First-principles data

WSSe (R3m), biaxial ε_∥ = +1.5%, (0001) plane by SevenNet-l3i5+D3(BJ) (machine-learned potential) => lowest zone-center optical phonon frequency (negative if imaginary) 161.4 1/cm
AlSr2VO6 (P4/mmm) by PET-MAD-S 1.6 (machine-learned potential) => lowest zone-center optical phonon frequency (negative if imaginary) -275.6 1/cm
WC-type NbN (P-6m2) by LDA => lowest zone-center optical phonon frequency (negative if imaginary) 535.0 1/cm
Mn₃SO₆ (R3) by PET-OMat-S (machine-learned potential) => lowest zone-center optical phonon frequency (negative if imaginary) 131.4 1/cm
K₂GeF₆ (P3̄m1), uniaxially strained by -1.5% along [0001] by PBEsol => lowest zone-center optical phonon frequency (negative if imaginary) 72.57 1/cm, average high-frequency dielectric constant 2.114, n_∞ (orientational average) 1.454, optical anisotropy Δn (n_e − n_o) -0.015; vs experiment: unstrained K2GeF6 (P-3m1): refractive index 1.383 (single crystal, at 589 nm, in the basal plane)
ZrW₂ (Fd3̄m) by MACE-MPA-0 (machine-learned potential) => lowest zone-center optical phonon frequency (negative if imaginary) 95.35 1/cm
3R-TaS2 (R3m) by r2SCAN+D3(BJ) => lowest zone-center optical phonon frequency (negative if imaginary) 232.5 1/cm
W₃Mo₅N₈ (P6̄m2) by PET-OMAD-S (machine-learned potential) => lowest zone-center optical phonon frequency (negative if imaginary) 58.76 1/cm
InAlPAs (R3m) by PBE => lowest zone-center optical phonon frequency (negative if imaginary) 71.00 1/cm
Se (P3₁21) by PBE+D3(BJ) => lowest zone-center optical phonon frequency (negative if imaginary) 125.2 1/cm
TiRhCoAl (Pmmm) by PET-OMat-S (machine-learned potential) => lowest zone-center optical phonon frequency (negative if imaginary) 160.1 1/cm
Ti₅MoC₆ (C2/m) by PBE => lowest zone-center optical phonon frequency (negative if imaginary) 196.5 1/cm
tetragonal HfO₂, biaxial ε_∥ = +2.25%, (001) plane by LDA => lowest zone-center optical phonon frequency (negative if imaginary) 42.18 1/cm, average high-frequency dielectric constant 5.192; vs experiment: unstrained HfO2 (phase not stated): electronic permittivity 4 (refractive index squared)
Hf₃Si₃N₈ (P6̄) by r2SCAN => lowest zone-center optical phonon frequency (negative if imaginary) -50.34 1/cm
SnSi₃O₈ (Immm) by PBE => lowest zone-center optical phonon frequency (negative if imaginary) -136.6 1/cm
AuNbP₂ (R3̄m) by PET-MAD-S 1.6 (machine-learned potential) (remark: doubtful: it relaxed to a cell whose proportions differ from the given one's by over 8%) => lowest zone-center optical phonon frequency (negative if imaginary) -45.29 1/cm
TiNi₂Au (Fm3̄m) by PBEsol => lowest zone-center optical phonon frequency (negative if imaginary) 152.1 1/cm
ZrS₂, two-dimensional structure, ΔL/L_0 = +4.8% along the in-plane direction orthogonal to a shortest lattice vector, other dimensions clamped by PBEsol => lowest zone-center optical phonon frequency (negative if imaginary) 139.6 1/cm
ZrSSe, two-dimensional structure by PET-OMAD-S (machine-learned potential) => lowest zone-center optical phonon frequency (negative if imaginary) 114.4 1/cm
LiCrRu₂ (Fm3̄m) by MACE-MPA-0 (machine-learned potential) => lowest zone-center optical phonon frequency (negative if imaginary) 118.4 1/cm
Ga2AlB2N5 (Imm2) by rVV10 => lowest zone-center optical phonon frequency (negative if imaginary) 151.8 1/cm
NbP (I4₁md) by PBEsol => lowest zone-center optical phonon frequency (negative if imaginary) 180.2 1/cm
MoGePt (I4mm) by MACE-MPA-0 (machine-learned potential) (remark: doubtful: it relaxed to a cell whose proportions differ from the given one's by over 8%) => lowest zone-center optical phonon frequency (negative if imaginary) 72.65 1/cm
SiGe (P3m1), biaxial ε_∥ = +1%, (101̄0) plane by PET-MAD-S 1.6 (machine-learned potential) => lowest zone-center optical phonon frequency (negative if imaginary) 67.84 1/cm
InSe, two-dimensional structure, biaxial strain ε_∥ = -2% by PET-OMat-S (machine-learned potential) => lowest zone-center optical phonon frequency (negative if imaginary) 29.12 1/cm
GaAlO₃ (R3̄) by MACE-MPA-0 (machine-learned potential) => lowest zone-center optical phonon frequency (negative if imaginary) 169.2 1/cm
In₂Ga₃As₅ (I4̄m2), uniaxially strained by +2.25% along [110] by LDA => lowest zone-center optical phonon frequency (negative if imaginary) 43.64 1/cm
KLuZr₂O₆ (Pmm2) by MACE-MPA-0 (machine-learned potential) => lowest zone-center optical phonon frequency (negative if imaginary) -83.64 1/cm
WMoO₆, two-dimensional structure by PBEsol => lowest zone-center optical phonon frequency (negative if imaginary) 60.78 1/cm
lonsdaleite Ge, -3% (0001) biaxial strain, out-of-plane dimension fixed by Tersoff (force field) => lowest zone-center optical phonon frequency (negative if imaginary) 116.6 1/cm
Zr₂MoWSi₈ (C222) by MACE-MPA-0 (machine-learned potential) => lowest zone-center optical phonon frequency (negative if imaginary) 77.85 1/cm
Sc3In2N5 (R-3m) by PET-OMAD-S+D3(BJ) (machine-learned potential) => lowest zone-center optical phonon frequency (negative if imaginary) 98.08 1/cm